- LaIr$_{2}$P$_{2}$ (P4/nmm, tetragonal): r2SCAN Ir–P nearest-neighbor distance 2.36 Å, La–P nearest-neighbor distance 3.14 Å
- V$_{4}$GeSiC$_{2}$ (P-6m2, hexagonal): r2SCAN number of electrons in occupied 3d states per V atom 3.9, V 3d-band center vs. E$_{F}$ (occupied states) -2.88 eV, number of electrons in occupied 4s states per Ge atom 1.4, Ge 4s-band center vs. E$_{F}$ (occupied states) -9.29 eV, number of electrons in occupied 4p states per Ge atom 2.8, Ge 4p-band center vs. E$_{F}$ (occupied states) -4.02 eV
- La$_{5}$Sn (C2/m, monoclinic): r2SCAN zz component of the Sn electric-field-gradient tensor in its principal axis system 3.48 ×10²¹ V/m², quadrupole asymmetry parameter for tin 0.63
- Tl$_{3}$BiTe (P2$_{1}$/m, monoclinic): HSE06 calculated band gap E$_{g}$ 0.00 eV